Calculated properties

Cd4Te3S [R3m], carriers: both; HSE06 hybrid DFT; smallest HSE06 direct gap between the first and second conduction bands near the band edge (up to 5 eV): 1.41 eV; mh* in the lightest direction (HSE06): 0.22 m_0; mh* in the heaviest direction (HSE06): 8.45 m_0; assured hole DOS mass mdh calculated with the HSE06 hybrid functional: 0.47 m_0; Nv*K* for holes (HSE06): 1.7; assured valence-band Fermi surface complexity factor Nv*K* from HSE06: 1.7
LuCuCdZnTe4 [R3m], carriers: electrons; HSE06 hybrid DFT; smallest HSE06 direct gap between the first and second conduction bands near the band edge (up to 5 eV): 1.18 eV; HSE06 limited electron DOS mass: 1.33 m_0
Sr8As5Br [I-4]; HSE06 hybrid DFT; smallest HSE06 direct gap between the first and second conduction bands near the band edge (up to 5 eV): 0.35 eV; heavier of the HSE06 electron and hole DOS masses: 0.65 m_0
HgZnBe2Te4 [Pmm2], carriers: both; HSE06 hybrid DFT; smallest HSE06 direct gap between the first and second conduction bands near the band edge (up to 5 eV): 0.37 eV; mh* in the lightest direction (HSE06): 0.27 m_0; mh* in the heaviest direction (HSE06): 0.49 m_0; assured hole DOS mass mdh calculated with the HSE06 hybrid functional: 0.31 m_0; Nv*K* for holes (HSE06): 0.8; assured valence-band Fermi surface complexity factor Nv*K* from HSE06: 0.8
GaAlGe2Si4Te2 [P3m1]; HSE06 hybrid DFT; smallest HSE06 direct gap between the first and second conduction bands near the band edge (up to 5 eV): 0.04 eV
GeSe [Pbam], carriers: electrons; HSE06 hybrid DFT; smallest HSE06 direct gap between the first and second conduction bands near the band edge (up to 5 eV): 0.06 eV; anisotropy factor m*_heavy/m*_light of electrons moving parallel to the layers at the HSE06 level: 8.6; smallest in-plane principal effective mass of electrons from HSE06: 0.14 m_0
BeGaAsTe [R3m]; HSE06 hybrid DFT; smallest HSE06 direct gap between the first and second conduction bands near the band edge (up to 5 eV): 0.40 eV
TiS3 [P2_1/m]; HSE06 hybrid DFT; smallest HSE06 direct gap between the first and second conduction bands near the band edge (up to 5 eV): 0.43 eV; HSE06 limited electron DOS mass: 0.98 m_0
GeICl [Pnma], carriers: electrons; HSE06 hybrid DFT; smallest HSE06 direct gap between the first and second conduction bands near the band edge (up to 5 eV): 0.00 eV; HSE06 limited electron DOS mass: 1.17 m_0
Ag2S3 [Fdd2]; HSE06 hybrid DFT; smallest HSE06 direct gap between the first and second conduction bands near the band edge (up to 5 eV): 0.01 eV; heavier of the HSE06 electron and hole DOS masses: 1.16 m_0
Sb4SeS5 [Pmn21], carriers: electrons; HSE06 hybrid DFT; smallest HSE06 direct gap between the first and second conduction bands near the band edge (up to 5 eV): 0.00 eV; HSE06 limited electron DOS mass: 0.91 m_0
InAs7Se12 [Pmc2_1], carriers: electrons; HSE06 hybrid DFT; smallest HSE06 direct gap between the first and second conduction bands near the band edge (up to 5 eV): 0.00 eV; HSE06 limited electron DOS mass: 0.92 m_0